the Si vacancy on Ni/Si-terminated MnP-type NiSi(010) (ideal cut) was studied in RPBE + transition-state theory with r²SCAN vibrations (remark: the same calculation in r2SCAN missed its lab check on pure metals' adatoms; its lowest form is 2 × Si vacancy plus Si on Ni's site plus Ni adatom; a lower form of the defect may exist; this ideal face wouldn't be stable in equilibrium), where its log10 of the defect's own diffusion coefficient in cm²/s at 300 °C (across [100]) equals -9.2, its log10 of the surface mass-transport diffusivity δD in cm³/s at 100 °C (across [100], stoichiometric crystal) equals -29.7, its log10 of the surface mass-transport diffusivity δD in cm³/s at 300 °C (across [100], stoichiometric crystal) equals -22.4 and its log10 of the surface mass-transport diffusivity δD in cm³/s at 400 °C (across [100], stoichiometric crystal) equals -20.4.
An O atom (bonded to 3 Ga; 2.73 Å from the defect) at interstitial H (charge -1; as H on metal; nearest metals Ga at 1.6 Å, Zn at 2.5 Å, Ga at 2.7 Å, In at 2.9 Å and In at 3.3 Å) in amorphous mixed oxide of indium, gallium and zinc in the atomic proportions 1:4:1 was studied in LAK on r²SCAN geometries (remark: such values missed their lab check; a learned potential made the glass; usually not the lowest form at this charge), where its quadrupole coupling C_Q of ¹⁷O equals 4.04 MHz.
Within r2SCAN meta-GGA, an In atom (bonded to 5 O; to 6 O without the defect; 3.76 Å from the defect) at an O vacancy holding one H (charge +1; as H on metal; the missing O was bonded to 1 In, 1 Ga and 2 Zn; nearest metals Zn at 1.6 Å, In at 2.2 Å, Zn at 2.6 Å, Ga at 3.1 Å and In at 3.4 Å) in a-InGaZnO<sub>4</sub> obtained at a quenching rate of 270 K ps⁻¹ (remark: such values missed their lab check, which had only other elements; a learned potential made the glass; includes a lasting rearrangement of the glass) is found to have a quadrupole coupling C_Q of ¹¹⁵In of 190 MHz and a field-gradient asymmetry η of 0.54.
Within ωB97X-D3(BJ), gaseous GeH2(OMe) (name: dihydrido(methoxo)germanium) is found to have a highest Hirshfeld spin population on one lone H on the central Ge of 0.08 and a Hirshfeld spin population on the methoxo ligand of 0.13.
the isolated neutral Si–Sc diatomic system (lowest electronic state found, unrestricted calculation) was studied in scalar-relativistic Hartree-Fock (remark: unlike r2SCAN's), where its net number of unpaired spins (1 Å apart) equals 3, its net number of unpaired spins (1.8 Å apart) equals 3 and its net number of unpaired spins (2 Å apart) equals 3.
Within LAK on r²SCAN geometries, an H atom (neighbours Zn at 1.83 Å (which has 3 O), In at 1.88 Å (5 O); nearest O at 2.58 and 2.62 Å) at an O vacancy holding one H (charge 0; as H on metal; the missing O was bonded to 2 In and 2 Zn; nearest metals In at 1.9 Å, Zn at 2.0 Å, Zn at 2.2 Å, In at 2.7 Å and Zn at 3.5 Å) in amorphous mixed oxide of indium, gallium and zinc in the atomic proportions 1:1:2 (remark: a learned potential made the glass; this form is never the stable one in HSE06) is found to have a net s spin on the atom (in its PAW sphere) of 0.016 electrons.
Within RPBE//rev-vdW-DF2, the MoCl<sub>4</sub>(a) + H(a) → MoCl<sub>3</sub>(a) + HCl(a) step on a β-Mo<sub>2</sub>N(001) slab with both Mo and N in the terminating layer (remark: only an estimate, as no saddle converged) is found to have an activation barrier from the separately adsorbed reactants of 2.61 eV.
the gas-phase dissociative ionization e⁻ + Zn(OH)(hfac) → Zn(hfac)⁺ + OH + 2 e⁻ (hfac: hexafluoroacetylacetonato) was studied in ωB97M-V//ωB97X-D3(BJ) (remark: not checked against measurements), where its thermochemical threshold energy at 0 K equals 11.92 eV.